Calculated properties

Rb₆AtCl₅ (C2/m, No. 12) by r2SCAN+SOC → valence-band spin splitting Δ_v 0.00 meV, α (VB spin splitting) 0.00 eV Å, conduction-band spin splitting 0.00 meV, conduction-band spin-splitting coefficient α 0.00 eV Å
Sr₂InSbO₆ (C2/m, No. 12) by r2SCAN+SOC → valence-band spin splitting Δ_v 0.00 meV, α (VB spin splitting) 0.00 eV Å, conduction-band spin splitting 0.00 meV, conduction-band spin-splitting coefficient α 0.00 eV Å
barium iodate (Ba(IO₃)₂) (C2/c, No. 15) by r2SCAN+SOC → valence-band spin splitting Δ_v 0.00 meV, α (VB spin splitting) 0.00 eV Å, conduction-band spin splitting 0.00 meV, conduction-band spin-splitting coefficient α 0.00 eV Å
C18H24O2 (P-1) by r2SCAN+SOC → valence-band spin splitting Δ_v 0.00 meV, α (VB spin splitting) 0.00 eV Å, conduction-band spin splitting 0.00 meV, conduction-band spin-splitting coefficient α 0.00 eV Å
C₈H₈Cl₂N₄ (P-1, No. 2) by r2SCAN+SOC → valence-band spin splitting Δ_v 0.00 meV, α (VB spin splitting) 0.00 eV Å, conduction-band spin splitting 0.00 meV, conduction-band spin-splitting coefficient α 0.00 eV Å
NaLa(SeO₃)₂ (P2₁/c, No. 14) by r2SCAN+SOC → valence-band spin splitting Δ_v 0.00 meV, α (VB spin splitting) 0.00 eV Å, conduction-band spin splitting 0.00 meV, conduction-band spin-splitting coefficient α 0.00 eV Å
MgZn₂N₂ (P-3m1, No. 164) by r2SCAN+SOC → valence-band spin splitting Δ_v 0.00 meV, α (VB spin splitting) 0.00 eV Å, conduction-band spin splitting 0.00 meV, conduction-band spin-splitting coefficient α 0.00 eV Å
Cs2TlGaF6 (Fm-3m) by r2SCAN+SOC → valence-band spin splitting Δ_v 0.00 meV, α (VB spin splitting) 0.00 eV Å, conduction-band spin splitting 0.00 meV, conduction-band spin-splitting coefficient α 0.00 eV Å